tetragonal potassium uranium oxide (K$_{2}$UO$_{4}$) (I4/mmm, No. 139) | r²SCAN | average Bader charge of K 0.86 e | average Bader charge of U 2.96 e | average Bader charge of O -1.17 e
monoclinic thallium copper zinc bromide (TlCuZn$_{2}$Br$_{6}$) (C2/c, No. 15) | r²SCAN+rVV10 | nearest-neighbour bond length d(Cu–Br) 2.34 Å | nearest-neighbour bond length d(Zn–Br) 2.35 Å | nearest-neighbour bond length d(Tl–Br) 3.30 Å
tetragonal strontium yttrium iron oxide (Sr$_{2}$YFe$_{3}$O$_{8}$) (P4/mmm, No. 123) | r²SCAN+U | bulk modulus K 149 GPa
Li5AuO4 (C2/m) | r²SCAN + SOC | valence-band spin splitting Δ$_{v}$ 0.00 meV | linear spin-splitting coefficient for holes 0.00 eV Å | spin splitting of the conduction band 0.00 meV | coefficient α of the linear-in-k spin splitting in the conduction band 0.00 eV Å
Tl2BiAuCl6 (P1) | r²SCAN+rVV10 | average Bader charge of Tl 0.76 e | average Bader charge of Bi 1.72 e | average Bader charge of Au 0.34 e | average Bader charge of Cl -0.60 e
tetragonal Au-In-Ga compound AuInGa (P4/nmm, No. 129) | r²SCAN | density of states at the Fermi level with spin-orbit coupling 0.30 per eV per atom
tetragonal Cl10 O1 Rb3 Sb2 (I4/mmm, No. 139) | r²SCAN+rVV10 | interband imaginary permittivity ε″ at 0.5 eV 2.5 | interband imaginary permittivity ε″ at 0.75 eV 2.2 | interband imaginary permittivity ε″ at 1 eV 1.3 | interband imaginary permittivity ε″ at 1.25 eV 0.28 | interband imaginary permittivity ε″ at 1.5 eV 0.05 | interband imaginary permittivity ε″ at 2 eV 0.00
triclinic thallium manganese palladium chloride (TlMnPdCl$_{6}$) (P1, No. 1) | r²SCAN+U+rVV10 | m(Mn) 3.71 μB
LaScPd2 (P4/mmm) | r²SCAN | modulus of rigidity 22.2 GPa | E 61.7 GPa | Poisson's ratio (μ) 0.39 | density 7.86 g/cc | incompressibility K 90.0 GPa | A^U 0.50
triclinic strontium iron nitride (SrFeN$_{2}$) (P-1, No. 2) | r²SCAN | second-order elastic constant C$_{45}$ -1.5 GPa | second-order elastic constant C$_{46}$ -0.1 GPa | second-order elastic constant C$_{56}$ 6.1 GPa
trigonal Mg-Ga compound Mg$_{7}$Ga$_{2}$ (P-31m, No. 162) | r²SCAN | average Bader charge of Mg 0.55 e | average Bader charge of Ga -1.93 e
monoclinic V-Co-Pd compound VCoPd (C2/m, No. 12) | r²SCAN | ΔH$_{f}$ -0.16 eV/atom
orthorhombic N14 P8 Sr1 (Cmcm, No. 63) | r²SCAN | average Bader charge of Sr 1.67 e | average Bader charge of P 3.66 e | average Bader charge of N -2.21 e
tetragonal Ca-Au-Zn compound CaAu$_{2}$Zn$_{2}$ (I4/mmm, No. 139) | r²SCAN | d$_{NN}$(Zn–Zn) 2.43 Å | nearest-neighbour bond length d(Au–Zn) 2.58 Å | nearest-neighbour bond length d(Ca–Au) 3.27 Å
orthorhombic lanthanum zinc indium selenide (LaZnInSe$_{3}$) (Cmcm, No. 63) | r²SCAN+rVV10 | calculated bandgap energy 1.66 eV
hexagonal Sc-Cu-Zn compound ScCu$_{3}$Zn$_{2}$ (P6$_{3}$/mmc, No. 194) | r²SCAN | modulus of rigidity 37.7 GPa | E 102 GPa | Poisson's ratio (μ) 0.35 | density 7.14 g/cc | incompressibility K 113 GPa | A^U 0.28
orthorhombic cesium copper bromide (Cs$_{2}$CuBr$_{4}$) (Pnma, No. 62) | r²SCAN+U+rVV10 | mean Cu spin moment together with the spin it induces in its surroundings 1 μB
monoclinic scandium tantalum niobium carbide (ScTa$_{2}$NbC$_{4}$) (P2/m, No. 10) | r²SCAN | unscreened Drude plasma frequency ħω_p 5.55 eV | lowest of the three principal unscreened plasma energies 5.26 eV | lowest plasmon frequency 22.44 eV | percentage of solar radiation absorbed by an opaque slab 46 % | VLT (10 nm film) 46 % | width of the photon-energy range with hyperbolic dispersion 0.00 eV
orthorhombic Ca-Rh-In compound CaRh$_{6}$In$_{5}$ (Cmmm, No. 65) | r²SCAN | V$_{zz}$(Ca) -0.15 ×10²¹ V/m² | Ca quadrupolar asymmetry parameter η$_{Q}$ 0.38 | abs(C$_{Q}$) for Ca 0.151 MHz | highest-frequency Ca NQR line 0.032 MHz
monoclinic Mg-Ga-Bi compound Mg$_{3}$GaBi$_{2}$ (C2/m, No. 12) | r²SCAN+rVV10 | abs(C$_{Q}$) for Bi 105 MHz | highest-frequency Bi NQR line 16.3 MHz
tetragonal Pt-Ni-Sn compound Pt$_{2}$NiSn (I4/mmm, No. 139) | r²SCAN | real part of the dielectric function at 633 nm -4.6 | ε″(633 nm) 20
CaAcCr2O8 (I-4m2) | r²SCAN+U | Néel point 18 K | mean-field estimate of the ordering temperature 24 K | Curie–Weiss temperature -6.1 K | magnon band width 19 meV | largest spin-wave velocity 6.9 km/s | minimum spin-wave velocity 2.3 km/s
orthorhombic Ca-Pd-Ga compound Ca$_{3}$Pd$_{3}$Ga$_{2}$ (Cmcm, No. 63) | r²SCAN | ΔH$_{f}$ -0.75 eV/atom
Sb(SeO3)F (P21/m) | r²SCAN+rVV10 shifted to the HSE06 gap | RI at 589 nm (along a) 1.82 | index of refraction at 589 nm for light polarized perpendicular to the ab-plane 1.98 | b-axis refractive index at 589 nm 2.09
triclinic C$_{18}$H$_{10}$Cl$_{2}$N$_{2}$O (P-1, No. 2) | r²SCAN+rVV10 | occupation n_2p per C atom 2.7 | occupied C 2p band center relative to the valence band maximum -4.64 eV | occupation n_1s per H atom 0.7 | occupied H 1s band center relative to the valence band maximum -5.52 eV | occupation n_2p per O atom 4.6 | occupied O 2p band center relative to the valence band maximum -3.04 eV
LuNiP (P63/mmc) | r²SCAN | calculated bandgap energy 0.00 eV
tetragonal Mn-Pd-Au compound MnPd$_{14}$Au (P4/mmm, No. 123) | r²SCAN | second-order elastic constant C$_{11}$ 269 GPa | second-order elastic constant C$_{12}$ 102 GPa | second-order elastic constant C$_{13}$ 158 GPa | second-order elastic constant C$_{33}$ 217 GPa | second-order elastic constant C$_{44}$ 78.4 GPa | second-order elastic constant C$_{66}$ 32.1 GPa
orthorhombic Ca-Y-Pt compound CaY$_{3}$Pt$_{2}$ (Pmc2$_{1}$, No. 26) | r²SCAN | unscreened Drude plasma frequency ħω_p 2.05 eV | lowest of the three principal unscreened plasma energies 1.55 eV | lowest plasmon frequency 12.20 eV | plasmonic figure of merit −ε′/ε″ at 633 nm 0.16 | percentage of solar radiation absorbed by an opaque slab 49 % | VLT (10 nm film) 36 %
triclinic C$_{10}$H$_{15}$LiO$_{2}$S (P-1, No. 2) | r²SCAN+rVV10 shifted to the HSE06 gap | 589 nm refractive index along an indicatrix axis inclined at 27° to b 1.58 | refractive index at 589 nm at 17° to the c axis 1.76 | RI at 589 nm (almost normal to the bc plane) 1.79
C26H22CuN4O10 (P-1) | r²SCAN+rVV10 | magnetic moment 0.02 μB per atom
tetragonal Ti-Fe-Cu compound Ti$_{3}$Fe$_{2}$Cu (P4/mmm, No. 123) | r²SCAN | m(Fe) 1.64 μB | m(Cu) -0.07 μB
monoclinic strontium zinc germanide (Sr$_{2}$Zn$_{2}$Ge) (C2/m, No. 12) | r²SCAN | wavelength of the dip in R(λ) 390 nm | R$_{min}$ at the reflectivity dip 38 %